formula & space group & case & method & remark & result \\
\hline
tetragonal copper selenophosphate & I4̄2m, tetragonal & phosphorus-site germanium, 1 in 4 & PBEsol & - & energy of substitution -0.81 eV \\
RbTlO & C2/m & (010) surface, 11.0 Å film & WC & doubtful: it includes the strain energy of another functional's geometry & surface energy 0.35 J/m2 \\